Simulation summary

orthorhombic Eu3Rh (space group Pnma) by r2SCAN meta-GGA → formation energy -0.3 eV/atom
Bi8Se3 (space group R-3m) by r²SCAN+D4 → formation energy -0.2 eV/atom
orthorhombic CoIr (space group Pmma) by r2SCAN meta-GGA → formation energy 0.0 eV/atom
triclinic F48PtSb7Te16 (space group P1) by r²SCAN+rVV10 → formation energy -1.9 eV/atom
hexagonal TeZn (space group P63mc) by r²SCAN+rVV10 → formation energy -0.5 eV/atom [lab value: TeZn (F-43m): formation enthalpy -119.3 kJ/mol (298 K)]
tetragonal AgGa2Li (space group I-4m2) by r²SCAN+rVV10 → formation energy -0.1 eV/atom
tetragonal Fe7Ga (space group P4/mmm) by r2SCAN meta-GGA → formation energy -0.1 eV/atom
rhombohedral SbScSe3 (space group R3m) by optB86b-vdW → formation energy -1.0 eV/atom
orthorhombic AsTeTi (space group Immm) by r²SCAN+rVV10 → formation energy -0.8 eV/atom
monoclinic Ag24P7Se32Ta (space group Cm) by r²SCANh → formation energy -0.2 eV/atom
Li7NbO6 (space group R3) by HSE06 hybrid DFT → formation energy -2.2 eV/atom
orthorhombic CdMg2S5Zn2 (space group Cmc21) by r2SCAN meta-GGA → formation energy -1.2 eV/atom